{"compound": "V3(BO3)2", "space_group": "Pnnm", "system": "start: r²SCAN", "method": "DFT (r2SCAN)", "band gap of the r2SCAN run from which G0W0 starts [eV]": 2.01}
{"compound": "BaV2O2F8", "space_group": "P-1", "method": "derived from DFT (r2SCAN)", "band gap of the r2SCAN run from which G0W0 starts [eV]": 3.92}
{"compound": "ZnGe2(NH3)2(CH3)2SeS3", "space_group": "P1", "method": "derived from DFT (r2SCAN)", "band gap of the r2SCAN run from which G0W0 starts [eV]": 3.01}
{"compound": "AlO(NO3)", "space_group": "P2_1", "system": "start: r²SCAN", "method": "derived from DFT (r2SCAN)", "band gap of the r2SCAN run from which G0W0 starts [eV]": 3.86}
{"compound": "Na4MgIn2TiSe2S6", "space_group": "C2/m", "method": "derived from DFT (r2SCAN)", "band gap of the r2SCAN run from which G0W0 starts [eV]": 1.22}
{"compound": "Cs5ZrTiF13", "space_group": "P3m1", "system": "start: r²SCAN", "method": "derived from DFT (r2SCAN)", "band gap of the r2SCAN run from which G0W0 starts [eV]": 3.14}
{"compound": "Zr7O8N4", "space_group": "P1", "method": "derived from DFT (r2SCAN)", "band gap of the r2SCAN run from which G0W0 starts [eV]": 3.29}
{"compound": "Sc3In3N2O2F20", "space_group": "P-1", "system": "start: r²SCAN", "method": "derived from DFT (r2SCAN)", "band gap of the r2SCAN run from which G0W0 starts [eV]": 2.98}
{"compound": "KTaS4", "space_group": "P1", "method": "derived from DFT (r2SCAN)", "band gap of the r2SCAN run from which G0W0 starts [eV]": 1.68}
{"compound": "LiLu(NO3)3Cl", "space_group": "P1", "method": "derived from DFT (r2SCAN)", "band gap of the r2SCAN run from which G0W0 starts [eV]": 4.39}
{"compound": "RbLi(NO3)2", "space_group": "P-42_1m", "method": "derived from DFT (r2SCAN)", "band gap of the r2SCAN run from which G0W0 starts [eV]": 3.94}
{"compound": "Ti2Ge3SiF18", "space_group": "P-1", "system": "start: r²SCAN", "method": "derived from DFT (r2SCAN)", "band gap of the r2SCAN run from which G0W0 starts [eV]": 4.04}
{"compound": "GeO2", "space_group": "Pnma", "method": "derived from DFT (r2SCAN)", "band gap of the r2SCAN run from which G0W0 starts [eV]": 3.00}
{"compound": "NaTi2Ge2NOF18", "space_group": "P-1", "method": "derived from DFT (r2SCAN)", "band gap of the r2SCAN run from which G0W0 starts [eV]": 3.60}
{"compound": "YbSiN2", "space_group": "P2_1/c", "method": "derived from DFT (r2SCAN)", "band gap of the r2SCAN run from which G0W0 starts [eV]": 0.91}
{"compound": "nitratine (NaNO3)", "method": "derived from DFT (r2SCAN)", "band gap of the r2SCAN run from which G0W0 starts [eV]": 3.65}
{"compound": "Cu2Mg3O5", "space_group": "C2/m", "system": "start: r²SCAN", "method": "DFT (r2SCAN)", "band gap of the r2SCAN run from which G0W0 starts [eV]": 1.44}
{"compound": "Ba2TiGe2O8", "space_group": "P4bm", "method": "derived from DFT (r2SCAN)", "band gap of the r2SCAN run from which G0W0 starts [eV]": 4.46}
{"compound": "K3Ti3N5", "space_group": "Cmc2_1", "system": "start: r²SCAN", "method": "derived from DFT (r2SCAN)", "band gap of the r2SCAN run from which G0W0 starts [eV]": 2.13}
{"compound": "Li3MoO5", "space_group": "R-3m", "method": "derived from DFT (r2SCAN)", "band gap of the r2SCAN run from which G0W0 starts [eV]": 2.31}
{"compound": "Ni2Sn3O8", "space_group": "R-3m", "system": "start: r²SCAN", "method": "DFT (r2SCAN)", "band gap of the r2SCAN run from which G0W0 starts [eV]": 2.59}
{"compound": "K10MgSc8GeS20", "space_group": "P2", "method": "derived from DFT (r2SCAN)", "band gap of the r2SCAN run from which G0W0 starts [eV]": 1.17}
{"compound": "MnGeO4", "space_group": "Pmma", "system": "start: r²SCAN", "method": "DFT (r2SCAN)", "band gap of the r2SCAN run from which G0W0 starts [eV]": 0.63}
{"compound": "Li24Zr6O19(O2)5", "space_group": "P1", "system": "start: r²SCAN", "method": "derived from DFT (r2SCAN)", "band gap of the r2SCAN run from which G0W0 starts [eV]": 2.80}